Compound	System	Theory	Remark	Mean number of Cu neighbours of Cu	Mean number of Zr neighbours of Cu	Mean number of Cu neighbours of Zr	Mean number of Zr neighbours of Zr
amorphous Cu60Zr40	without spin, neighbours within 0.45 Å of the summed covalent radii	DFT-r2SCAN	a learned potential made the glass	5.02	5.87	8.81	6.27